When BaRh(BO3)2 (R-3) is calculated with DFT-r2SCAN, the elastic shear modulus is 39.3 GPa, the Young's modulus of elasticity is 106 GPa, the lateral contraction ratio ν is 0.34, the crystal density is 4.79 g/cm3, the bulk modulus (K) is 106 GPa and the universal elastic anisotropy index is 3.0.